- Zr2Ga intermetallic [#140], cell and coordinates from the r²SCAN meta-GGA: PBEsol + Boltzmann transport with a constant mean free path (remark: not checked against measurements) [ρ(B) − ρ(0)]/ρ(0) (orbital, B ⊥ J, mean of three axes, Bλ = 100 T nm) 3.4 %, [ρ(B) − ρ(0)]/ρ(0) (orbital, B ⊥ J, mean of three axes, Bλ = 1000 T nm) 66 %, orbital Δρ/ρ (B ∥ I, three-axis average, Bℓ = 100 T nm) 1.7 %, orbital Δρ/ρ (B ∥ I, three-axis average, Bℓ = 1000 T nm) 24 %
- YGa2 intermetallic [#191], cell and coordinates from the r²SCAN meta-GGA: HSE06 + Boltzmann transport with a constant mean free path (remark: not checked against measurements; the lattice has imaginary phonons at 295 K in one or more functionals) [ρ(B) − ρ(0)]/ρ(0) (orbital, B ⊥ J, mean of three axes, Bλ = 100 T nm) 0.64 %, [ρ(B) − ρ(0)]/ρ(0) (orbital, B ⊥ J, mean of three axes, Bλ = 1000 T nm) 24 %, orbital Δρ/ρ (B ∥ I, three-axis average, Bℓ = 100 T nm) 0.26 %, orbital Δρ/ρ (B ∥ I, three-axis average, Bℓ = 1000 T nm) 12 %
- RbTe2O6 [#227], cell and coordinates from the r²SCAN meta-GGA: r²SCAN+SOC + Boltzmann transport with a constant mean free path (remark: not checked against measurements; its Fermi surface is small, so slight doping could change this greatly) [ρ(B) − ρ(0)]/ρ(0) (orbital, B ⊥ J, mean of three axes, Bλ = 100 T nm) 8.3 %, [ρ(B) − ρ(0)]/ρ(0) (orbital, B ⊥ J, mean of three axes, Bλ = 1000 T nm) 290 %, orbital Δρ/ρ (B ∥ I, three-axis average, Bℓ = 100 T nm) 1.0 %, orbital Δρ/ρ (B ∥ I, three-axis average, Bℓ = 1000 T nm) 11 %
- orthorhombic Ni3Sb, r2SCAN cell and atomic positions, with b > c > a: r²SCAN + Boltzmann transport with a constant mean free path (remark: not checked against measurements) [ρ(B) − ρ(0)]/ρ(0) (orbital, B ⊥ J, mean of three axes, Bλ = 100 T nm) 1.4 %, [ρ(B) − ρ(0)]/ρ(0) (orbital, B ⊥ J, mean of three axes, Bλ = 1000 T nm) 33 %, orbital Δρ/ρ (B ∥ I, three-axis average, Bℓ = 100 T nm) 0.90 %, orbital Δρ/ρ (B ∥ I, three-axis average, Bℓ = 1000 T nm) 18 %